DFT results

HSE06 with r²SCAN's spin-orbit shift run on bilayer with GaGeTe on top of BiI₃ finished: computed band gap of BiI₃ = 2.164 eV, computed band gap of GaGeTe = 1.585 eV
DFT (r2SCAN) run on AuSc on amorphous SiO2 (remark: a learned potential made the glass) finished: WF_eff = 3.462 eV, separated-electrode WF = 3.130 eV, unrelaxed W_sep = 2.095 J/m2
r²SCAN+rVV10 run on TiC(110) (rock salt structure)/Co(0001) interface finished: interfacial separation = 1.51 Å
r²SCAN+rVV10 run on monolayer MoSSe (Se side down) on In(001) finished: unrelaxed work of adhesion = 0.400 J/m2, interfacial spacing = 3.267 Å, work function Φ of the contact = 4.075 eV, shift of the vacuum level caused by the 2D overlayer = 0.972 eV
r²SCAN+rVV10 run on Ag₂O₃(010) (Fdd2) covered by Ti₂O₃(01-12) (R-3c) (remark: this method failed a lab check: work of separation) finished: work of interfacial separation = 6.96 J/m2
r²SCAN+rVV10 with HSE06 band edges run on F-43m BP(110) on Pnma LaRhO3(100) finished: valence band discontinuity ΔEv (positive if higher in BP) = 1.44 eV, conduction band discontinuity ΔEc (positive if higher in BP) = 1.24 eV
r²SCAN+rVV10 run on Ni(110) (Fm-3m) covered by LaOCl(001) (P4/nmm) (remark: this method missed its lab check) finished: bulk static dielectric constant of the film material along the film normal = 10.5, optical dielectric constant of the film's bulk crystal along the film normal = 3.95
r²SCAN+rVV10 run on ZnGeAs₂(100) (I-42d) covered by CdSnP₂(100) (I-42d), lattice match 2 finished: shortest interfacial contact distance = 2.34 Å